1. B1 lead sulphide, sodium incorporated on the lead sublattice: DFT-HSE06 shortest Na–S bond length, q = -1 2.98 Å, magnitude of the Na displacement from its lattice site for defect charge -1 0.00 Å